First-principles data

- Zr3NbC4 (zirconium niobium carbide) [Cmmm, no. 65]: r²SCAN ρλ along the worst axis 15.0 ×10⁻¹⁶ Ω m²
- intermetallic NbAuGaAl [Pmmm, no. 47]: r²SCAN ρλ along the worst axis 22.1 ×10⁻¹⁶ Ω m²